formula & space group & theory & result \\
\hline
Rb$_3$Tl$_2$AgCl$_6$ & C2/m & r2SCAN+rVV10 & closest Ag–Cl contact distance 2.85 angstrom; closest Tl–Cl contact distance 3.15 angstrom; closest Rb–Cl contact distance 3.17 angstrom \\
Nb$_2$FePt$_9$ & P4/mmm & DFT (r2SCAN) & closest Nb–Pt contact distance 2.72 angstrom; shortest Pt–Pt distance 2.78 angstrom; closest Fe–Pt contact distance 2.79 angstrom \\
Ba$_2$Ir$_{12}$Si$_7$ & P$\bar{6}$ & DFT (r2SCAN) & closest Ir–Si contact distance 2.28 angstrom; closest Ba–Si contact distance 3.14 angstrom \\
V11Ge8 & Pnma & DFT (r2SCAN) & shortest V–V distance 2.41 angstrom; shortest Ge–Ge distance 2.43 angstrom; closest V–Ge contact distance 2.49 angstrom \\
Tl$_2$PuO$_2$Cl$_4$ & C2/m & r2SCAN+rVV10 & closest Pu–O contact distance 1.74 angstrom; closest Pu–Cl contact distance 2.67 angstrom; closest Tl–Cl contact distance 3.24 angstrom \\
P$_4$N$_4$Br$_8$ & P4$_2$/n & r2SCAN+rVV10 & closest P–N contact distance 1.58 angstrom; closest P–Br contact distance 2.18 angstrom \\
K2MgCuH5 & Cmc21 & DFT (r2SCAN) & closest Cu–H contact distance 1.59 angstrom; closest Mg–H contact distance 1.86 angstrom; closest K–H contact distance 2.59 angstrom \\
Y3CoNi3 & C2/m & DFT (r2SCAN) & closest Co–Ni contact distance 2.28 angstrom; shortest Ni–Ni distance 2.36 angstrom; closest Y–Ni contact distance 2.84 angstrom; closest Y–Co contact distance 2.89 angstrom \\
Sc4RuRh3 & Pmmm & DFT (r2SCAN) & closest Sc–Ru contact distance 2.74 angstrom; closest Sc–Rh contact distance 2.76 angstrom \\
Sr6TeS4 & Cmcm & r2SCAN+rVV10 & closest Sr–S contact distance 2.92 angstrom; closest Sr–Te contact distance 3.32 angstrom \\
Er$_5$C$_2$Br$_9$ & P2$_1$/c & r2SCAN+rVV10 & shortest C–C distance 1.44 angstrom; closest Er–C contact distance 2.17 angstrom; closest Er–Br contact distance 2.68 angstrom \\
La$_3$Sb$_2$S & Immm & r2SCAN+rVV10 & closest La–S contact distance 3.06 angstrom; closest La–Sb contact distance 3.18 angstrom \\
Mn2Co5GeB2 & P4/mbm & DFT (r2SCAN) & closest Co–B contact distance 2.01 angstrom; closest Co–Ge contact distance 2.39 angstrom; closest Mn–B contact distance 2.41 angstrom \\
K$_5$Pb$_3$As$_3$ & Pnma & r2SCAN+rVV10 & closest Pb–As contact distance 2.76 angstrom; closest K–As contact distance 3.18 angstrom \\
PuHBr$_2$ & P6$_3$/mmc & r2SCAN+rVV10 & closest Pu–H contact distance 2.27 angstrom; closest Pu–Br contact distance 2.99 angstrom \\
Sc$_{13}$Ni$_6$In & R$\bar{3}$m & DFT (r2SCAN) & closest Sc–Ni contact distance 2.54 angstrom; closest Sc–In contact distance 3.14 angstrom \\
La4Ti3O12 & P-1 & DFT (r2SCAN) & closest Ti–O contact distance 1.78 angstrom; closest La–O contact distance 2.29 angstrom \\
Rb$_3$NpO$_4$ & P2/c & r2SCAN+U & closest Np–O contact distance 2.05 angstrom; closest Rb–O contact distance 2.71 angstrom \\
Sr$_2$NiPt$_3$Ga$_4$ & P$\bar{4}$m2 & DFT (r2SCAN) & closest Ni–Ga contact distance 2.48 angstrom; closest Pt–Ga contact distance 2.48 angstrom; closest Sr–Ni contact distance 3.31 angstrom \\
LiBaMnS$_3$ & P2$_1$/m & DFT (r2SCAN) & closest Mn–S contact distance 2.33 angstrom; closest Li–S contact distance 2.34 angstrom; closest Ba–S contact distance 3.16 angstrom \\
NiRhAs$_4$ & P2$_1$/c & DFT (r2SCAN) & closest Ni–As contact distance 2.39 angstrom; closest Rh–As contact distance 2.46 angstrom \\
NH4PH2S2 & Cmme & r2SCAN+rVV10 & closest N–H contact distance 1.03 angstrom; closest H–P contact distance 1.41 angstrom; closest P–S contact distance 2.00 angstrom \\
ZnV$_4$S$_8$ & F$\bar{4}$3m & DFT (r2SCAN) & closest Zn–S contact distance 2.30 angstrom; closest V–S contact distance 2.32 angstrom \\
Sr$_3$FeRuO$_7$ & I4mm & r2SCAN+U & closest Ru–O contact distance 1.88 angstrom; closest Fe–O contact distance 1.95 angstrom; closest Sr–O contact distance 2.38 angstrom \\